{"compound": "GaN(0001) with F:Ga(top) = 3:4 after 7.6 HF per nm² have adsorbed", "system": "removal of one surface atom as NH3(g), 1.05 nm² cell", "method": "HSE06//r²SCAN+rVV10", "remark": "not checked against measurements; a rebuilt layer, which a real surface needn't reach; an upper bound; the polar slab has an unscreened field", "energy of removal at the most favourable site found, using surface ligands where any are needed [eV]": 1.81}